Computed values

rev-vdW-DF2 predicts that the decomposition of surface-bound CH₂C(OH)CHCO to surface-bound CH₂C(O)CHCO and hydrogen adatom on Ru(0001) (remark: not checked against measurements) has a reaction energy (each species adsorbed separately) of -0.54 eV.
optB88-vdW//rev-vdW-DF2 gives MoOF₃* → MoOF₂* + F* on Mo(110) precovered with 10.7 O/nm² (1.12 nm² cell) (remark: this method puts whole depositions too far uphill; the layer rearranges into a higher form than its reference, and a lower one may exist; an adsorbed state may be short-lived; the layer has a lower arrangement that the search missed) a reaction energy (each species adsorbed separately) of -0.16 eV.